Ga<sub>2</sub>La<sub>3</sub>Zn<sub>2</sub> (C2/m)
functional: DFT-HSE06
formation enthalpy: -0.5 eV atom⁻¹

GaInTe<sub>3</sub> (R3m)
functional: SevenNet-l3i5 (machine-learned potential)
remark: doubtful: it includes the strain energy of another functional's geometry
formation enthalpy: -0.2 eV atom⁻¹